Task: estimate the ωB97X-D3(BJ) result for the reactant-side complex (gas-phase ligand exchange, RuHCl(CO)3 + SiH4 → RuH2(CO)3 + SiH3Cl) (total electron spin 0).
Answer: Ru-Cl distance (bond that the reaction breaks) 2.40 Å, Ru-Cl Mayer bond order (bond that the reaction breaks) 0.72, Si-H distance (bond that the reaction breaks) 1.55 Å, Si-H Mayer bond order (bond that the reaction breaks) 0.65, Ru-H distance (bond that the reaction forms) 1.82 Å and Ru-H Mayer bond order (bond that the reaction forms) 0.30